YbPdSn (space group Pnma); r²SCAN; Drude plasma frequency: 3.00 eV; root-mean-square Fermi velocity: 2.92 ×10⁵ m/s; ρλ: 17.5 ×10⁻¹⁶ Ω m²; minimum plasma energy ħω_p: 2.55 eV; maximum plasma frequency: 3.28 eV; resistivity–mean free path product along the best axis: 14.2 ×10⁻¹⁶ Ω m²